| compound | space group | case | functional | result |
|---|---|---|---|---|
| RbLiTa2O6 | Fm-3m | at 2.5 GPa | AM05 | CBM effective mass 0.38 m_0 |
| double perovskite Ba₂ScNbO₆ | Fm3̄m, No. 225 | - | PBEsol0 | calculated direct gap Eg,dir 4.967 eV |
| HfSi3O8 | P-4 | - | mBJ | calculated direct gap Eg,dir 7.968 eV |
| Pb2HgS2Se | P3m1 | - | GW (G0W0 from PBE) | calculated direct gap Eg,dir 0.855 eV |